Calculated properties

regular As-As bond with added H and F near the interface of Al2O3 on As-terminated In0.5Ga0.5As(001), 1.2 Å into the In0.5Ga0.5As from interface 1, the upper As-terminated (001) face of In0.5Ga0.5As against Al2O3
functional: HISS
remark: one site in one model; one charge is only metastable; the defect moves or rebonds away from this site; includes a wider rearrangement of the stack; the same calculation in HSE06 missed its lab check
thermodynamic charge transition level ε(+2/+1) referenced to the In0.5Ga0.5As valence band maximum: -0.19 eV

vacant P site near the interface of pseudomorphic In0.5Ga0.5As on InP(001), 8.2 Å into the InP from interface 1, at a site bonded to 4 In
functional: hybrid DFT (HSE06)
remark: one site in one model; a metastable level; this method missed its lab check
thermodynamic charge transition level ε(0/-1) referenced to the In0.5Ga0.5As valence band maximum: 0.49 eV
(0/-1) charge transition level below the CBM of In0.5Ga0.5As: 0.02 eV
thermodynamic charge transition level ε(0/-1) referenced to the InP valence band maximum: 0.95 eV
(0/-1) charge transition level below the CBM of InP: 0.37 eV